Simulation summary

Q: What does r2SCAN give for Cs2HgZnF6 [Fm-3m]?
A: The Vzz(Cs) is 0.00 ×10²¹ V/m², the Vzz(Hg) is 0.00 ×10²¹ V/m², the Vzz(Zn) is 0.00 ×10²¹ V/m², the Vzz(F) is 11.5 ×10²¹ V/m² and the asymmetry parameter η of the F EFG tensor is 0.00.

Q: What does r2SCAN give for Ti4Cr2Si5 [Ibam]?
A: The Vzz(Cr) is 3.49 ×10²¹ V/m², the asymmetry parameter η of the Cr EFG tensor is 0.60, the modulus of the chromium nuclear quadrupole coupling e²Qq/h is 12.7 MHz and the highest NQR transition frequency for Cr is 6.70 MHz.

Task: estimate the r2SCAN result for La2YSi2 [P4/mbm].
Answer: Vzz(Si) 2.67 ×10²¹ V/m² and asymmetry parameter η of the Si EFG tensor 0.11

Task: estimate the r2SCAN result for Ca5Bi3O12 [P-62m].
Answer: Vzz(Bi) 30.2 ×10²¹ V/m², asymmetry parameter η of the Bi EFG tensor 0.88, modulus of the bismuth nuclear quadrupole coupling e²Qq/h 308 MHz and highest NQR transition frequency for Bi 48.0 MHz

Task: estimate the r2SCAN result for NiPt3Zn4 [I4/mmm].
Answer: Vzz(Ni) 2.02 ×10²¹ V/m², asymmetry parameter η of the Ni EFG tensor 0.00, modulus of the nickel nuclear quadrupole coupling e²Qq/h 7.91 MHz, highest NQR transition frequency for Ni 3.95 MHz, Vzz(Zn) -2.16 ×10²¹ V/m² and asymmetry parameter η of the Zn EFG tensor 0.71

Q: What does r2SCAN give for CaAu2GaAl [I-4m2]?
A: The Vzz(Ca) is 2.16 ×10²¹ V/m², the asymmetry parameter η of the Ca EFG tensor is 0.00, the modulus of the calcium nuclear quadrupole coupling e²Qq/h is 2.13 MHz, the highest NQR transition frequency for Ca is 0.456 MHz, the Vzz(Ga) is -1.22 ×10²¹ V/m² and the asymmetry parameter η of the Ga EFG tensor is 0.00.

Task: estimate the r2SCAN result for MgB12C2 [Imma].
Answer: Vzz(Mg) 1.06 ×10²¹ V/m², asymmetry parameter η of the Mg EFG tensor 0.52, modulus of the magnesium nuclear quadrupole coupling e²Qq/h 5.08 MHz, highest NQR transition frequency for Mg 1.45 MHz, Vzz(C) 2.60 ×10²¹ V/m² and asymmetry parameter η of the C EFG tensor 0.02

Q: What does r²SCAN+rVV10 give for 3R-WS2 [R3m]?
A: The Vzz(W) is -17.5 ×10²¹ V/m² and the asymmetry parameter η of the W EFG tensor is 0.00.

Q: What does r²SCAN+rVV10 give for Ag2FeSnSe4 [Pmn21]?
A: The Vzz(Ag) is -3.80 ×10²¹ V/m², the asymmetry parameter η of the Ag EFG tensor is 0.17, the Vzz(Fe) is -12.3 ×10²¹ V/m², the asymmetry parameter η of the Fe EFG tensor is 0.30, the Vzz(Sn) is 1.81 ×10²¹ V/m² and the asymmetry parameter η of the Sn EFG tensor is 0.45.

Task: estimate the r2SCAN result for YPtCuGe2 [I-4m2].
Answer: Vzz(Y) -0.35 ×10²¹ V/m², asymmetry parameter η of the Y EFG tensor 0.00, Vzz(Cu) 0.74 ×10²¹ V/m², asymmetry parameter η of the Cu EFG tensor 0.00, modulus of the copper nuclear quadrupole coupling e²Qq/h 3.96 MHz and highest NQR transition frequency for Cu 1.98 MHz

Task: estimate the r2SCAN result for LaCo2GaN [Cmcm].
Answer: Vzz(N) 0.67 ×10²¹ V/m², asymmetry parameter η of the N EFG tensor 0.78, modulus of the nitrogen nuclear quadrupole coupling e²Qq/h 0.331 MHz and highest NQR transition frequency for N 0.313 MHz

Task: estimate the r2SCAN result for MgRhIn [P42/mmc].
Answer: Vzz(In) 28.3 ×10²¹ V/m², asymmetry parameter η of the In EFG tensor 0.54, modulus of the indium nuclear quadrupole coupling e²Qq/h 528 MHz and highest NQR transition frequency for In 85.9 MHz

Q: What does r2SCAN give for SrAgZnF6 [C2/c]?
A: The Vzz(Ag) is -21.9 ×10²¹ V/m², the asymmetry parameter η of the Ag EFG tensor is 0.18, the Vzz(Sr) is -4.78 ×10²¹ V/m², the asymmetry parameter η of the Sr EFG tensor is 0.17, the modulus of the strontium nuclear quadrupole coupling e²Qq/h is 35.2 MHz and the highest NQR transition frequency for Sr is 5.86 MHz.

Q: What does r2SCAN give for MgPdGa3 [P2_1/c]?
A: The Vzz(Mg) is -0.98 ×10²¹ V/m², the asymmetry parameter η of the Mg EFG tensor is 0.53, the modulus of the magnesium nuclear quadrupole coupling e²Qq/h is 4.71 MHz, the highest NQR transition frequency for Mg is 1.35 MHz, the Vzz(Pd) is 3.97 ×10²¹ V/m² and the asymmetry parameter η of the Pd EFG tensor is 0.47.

Q: What does r2SCAN give for Ta3Mo [Immm]?
A: The Vzz(Mo) is -2.16 ×10²¹ V/m², the asymmetry parameter η of the Mo EFG tensor is 0.67, the modulus of the molybdenum nuclear quadrupole coupling e²Qq/h is 1.15 MHz and the highest NQR transition frequency for Mo is 0.322 MHz.

Task: estimate the r2SCAN result for aluminium orthophosphate (AlPO4) [P2_1].
Answer: Vzz(Al) 0.26 ×10²¹ V/m², asymmetry parameter η of the Al EFG tensor 0.74, modulus of the aluminum nuclear quadrupole coupling e²Qq/h 0.921 MHz, highest NQR transition frequency for Al 0.254 MHz, Vzz(P) 0.44 ×10²¹ V/m² and asymmetry parameter η of the P EFG tensor 0.23